DFT results

With DFT-r2SCAN, we obtain for a suspended (010)-oriented film, 3.22 nm in thickness, of zirconium disilicide [Cmcm] (21 atomic layers, both faces Si-terminated and cut 2.14 Å above the next Zr layer, 300 K, current along [100]) (remark: not checked against measurements) a ballistic conductance per width of 14.2 G₀/nm, a ballistic conductance per cross-sectional area of 0.342 ×10¹⁵ S/m², a ratio to the bulk's ballistic conductance per area of 1.03 and a ratio to the bulk's conductivity (at the same constant relaxation time) of 0.858.
Calculations on the band of the rock of CH3 bonded to three Mo (the higher in wavenumber of 2 such; one mode per cell) at the reacting site after the step InMe3 → InMe2* + Me* on clean Mo(110) surface (1.1 nm² cell) with r2SCAN+rVV10 (remark: such values missed their lab check in r2SCAN+rVV10; the product may have lower forms) yield a harmonic wavenumber of 577 cm-1 and a harmonic wavenumber with D in place of H of 435 cm-1.
Calculations on the band of the bend of CH bonded to two C and Ru (mixed with the C-C stretch of CH bonded to two C and Ru; the 3rd highest in wavenumber of 5 such; 2 modes per cell) at the reacting site before the step O-Ru(C5H5)* + HCOOH → O-Ru(O2CH)* + CpH (earlier: RuCp2 binds at O-H and loses Cp as CpH) on α-cristobalite SiO2(101) with 4.9 single silanols per nm² (1.6 nm² cell) with DFT-PBEsol (remark: such values missed their lab check in r2SCAN+rVV10) yield a harmonic wavenumber (intensity-weighted mean) of 1025 cm-1.
Calculations on Ga on As's site next to Ga on As's site in zinc-blende GaAs [F-43m] (charge 0, spin 1, about Cs symmetry, nucleus: Ga with 4 Ga at 2.40 to 2.57 Å, part of the defect and with the most spin, mean of 2 alike) with r2SCAN on HSE06 geometries (remark: the ground state is unsure) yield a net spin on the atom (in its Voronoi cell) of 0.232 electrons.
With B2GP-PLYP-D3(BJ)//ωB97X-D3(BJ), we obtain for the gas-phase dissociative ionization e⁻ + Cu(nacnac)(PF3) → Cu(PF3) + nacnac⁺ (rearranged) + 2 e⁻ (nacnac: N,N'-dimethyl-2,4-pentanediiminato) (remark: not checked against measurements) a thermochemical threshold energy at 0 K of 9.21 eV.
With ωB97M-V//ωB97X-D3(BJ), we obtain for the gas-phase reaction Ti(OH)2F2 + H2O → Ti(OH)3F + HF (remark: this method missed its lab check on activation energies; the saddle lies below the separated products) an activation enthalpy at 298 K (from separated reactants, singlet path) of 29.1 kJ/mol.
With DFT-r2SCAN, we obtain for a Zn atom (bonded to 4 O; 3.90 Å from the defect) at an O vacancy (charge 0; the missing O was bonded to 1 In and 2 Zn; nearest metals Zn at 1.6 Å, Zn at 1.6 Å, In at 1.9 Å, Zn at 3.3 Å and Zn at 3.4 Å) in a-InZnO (In:Zn = 1:2) (remark: such values missed their lab check; a learned potential made the glass) a quadrupole coupling C_Q of ⁶⁷Zn of -6.7 MHz and a field-gradient asymmetry η of 0.84.
Calculations on Sn on Mg's site in MgO [Fm-3m] (charge +1, spin 1/2, about Oh symmetry, nucleus: Mg with 6 O at 2.09 to 2.11 Å, 5.96 Å from the atom with the most spin, mean of 12 alike) with DD-PBE0 on HSE06 geometries (remark: this charge is never the stable one; the isotropic part lacks core polarization) yield an isotropic ²⁵Mg hyperfine coupling a of -0.48 MHz and an axial ²⁵Mg hyperfine coupling b (A∥ = a + 2b) of -0.02 MHz.
With DFT-r2SCAN, we obtain for tin diffusion by exchange with a vacancy in niobium trialuminide [I4/mmm] (on Al's site, paired with a vacancy of Al) a Bader charge of Sn (in the lowest state) of -1.15 e, a magnetic moment of Sn (in the lowest state) of 0 μB, a relaxation volume (in the lowest state) of 3.4 Å³, a shortest Sn-Al distance (in the lowest state) of 2.74 Å and a shortest Sn-Nb distance (in the lowest state) of 2.86 Å.
With r2SCAN ΔSCF on r2SCAN+rVV10 geometries, we obtain for a C atom (bonded to 2 H and C, and to 3 Cu of the surface) of intact adsorbed C2H5 on clean Cu(111) surface (coverage 1.14 per nm²) a core-level C 1s binding energy (from the Fermi level, calibrated to one measured line) of 283.67 eV.
Calculations on niobium at the gallium position (Nb_Ga) in gallium mononitride (charge +1, spin 1/2, about C1 symmetry, nucleus: Ga with 4 N at 1.93 to 1.97 Å, 3.18 Å from the atom with the most spin) with DD-PBE0 on HSE06 geometries yield a quadrupole coupling eQVzz/h of ⁶⁹Ga of 13.3 MHz and a net spin on the atom (in its Voronoi cell) of 0.010 electrons.
Calculations on the gas-phase addition WOF4 + SiH3N(CH3)2 → W(N(CH3)2)(SiH3O)F4 with ωB97X-D3(BJ) yield a Hirshfeld charge on the W in the first reactant of 1.01 e, a Si-N distance (reacting bond in the second reactant) of 1.72 Å, a Si-N Mayer bond order (reacting bond in the second reactant) of 1.11 and a Hirshfeld charge on the Si in the second reactant of 0.34 e.
With DFT-HSE06, we obtain for silicon at the oxygen position (Si_O) in C-type lanthanum sesquioxide (remark: r2SCAN misplaces the host's 4f levels; an unsure finite-size correction; the host's gap may be too narrow) a transition level above valence band (+6/+5) of 2.45 eV and a transition level below conduction band (+6/+5) of 2.49 eV.
With r2SCAN on HSE06 geometries, we obtain for the aluminum-magnesium pair (Al_C–Mg_C) in carbon [Fd-3m] (charge 0, spin 1/2, about Cs symmetry, nucleus: C with 3 C at 1.50 to 1.53 Å and 1 Al at 1.93 Å, with the most spin, mean of 2 alike) (remark: in a test radical the isotropic part was over 25% off the all-electron value) an isotropic ¹³C hyperfine coupling a of 64.4 MHz and an axial ¹³C hyperfine coupling b (A∥ = a + 2b) of 25.7 MHz.
Calculations on the surface reaction CH2C(OH)CHCO_ads → CH2C(O)CHCO_ads + H_ads on single-crystal Rh(100) with non-spin-polarized r2SCAN+rVV10//rev-vdW-DF2 in VASP (remark: the same calculation in rev-vdW-DF2 missed its lab check; these minima needn't be the lowest) yield a forward barrier from the local minimum just before the transition state of 0.496 eV and a reverse barrier from the local minimum just after the transition state of 1.153 eV.
Calculations on a Zn atom (bonded to 4 O; 3.26 Å from the defect) at an O vacancy with one H 4.2 Å away (charge +1; as H on metal; the missing O was bonded to 3 In and 1 Zn; the metals nearest to the vacant site are In at 2.0 Å, In at 2.3 Å, In at 2.5 Å, Zn at 2.6 Å and Zn at 2.6 Å) in a-InZnO (In:Zn = 1:1) with DFT-r2SCAN (remark: not checked against measurements; a learned potential made the glass; without the cell's charged background, about 0.2 eV higher per unit of positive charge; with the core hole its sign may differ) yield an initial-state Zn 1s binding-energy shift (relative to its element's mean in the defect-free film) of 0.02 eV and an initial-state Zn 1s binding-energy shift (relative to the same atom without the defect) of 0.07 eV.